Formula; Symmetry; System; Theory; Mean NN distance [Å]; Slab thickness d between the centres of the outermost atoms [Å]; Shortest nearest-neighbor distance [Å]
(0 1 0) monoclinic GaAlB2P4 surface; Cm; thickness t = 7.0 Å; r²SCAN; 2.046; 5.895; 1.913
(1 1 0) orthorhombic Ag2SbTe2Se surface; Cmc2_1; thickness t = 12.4 Å; r²SCAN; 2.676; 11.06; 2.554
trigonal lanthanum bismuth selenide (La3BiSe2); P-3m1; (10-10)-oriented surface, thickness t = 3.8 Å; r²SCAN; 2.924; 3.289; 2.850
cubic radium silicide (Ra2Si); Fm-3m; (1 1 1)-oriented surface, thickness t = 9.3 Å; r²SCAN; 3.574; 7.384; 3.562
orthorhombic hafnium iridium germanide (HfIrGe); Pnma; (1 0 0)-oriented surface, thickness t = 12.9 Å; r²SCAN; 2.525; 11.93; 2.390
rhombohedral calcium mercury iodide (CaHgI2); R-3m; (11-20)-oriented surface, thickness t = 6.6 Å; HSE; 3.214; 4.702; 2.965
(1 0 0) tetragonal Y4SiSe3 surface; I4/mmm; thickness t = 8.6 Å; r²SCAN; 2.811; 6.109; 2.700
rhombohedral strontium magnesium selenide (SrMgSe2); R-3m; (11-20)-oriented surface, thickness t = 10.3 Å; HSE; 2.745; 8.564; 2.570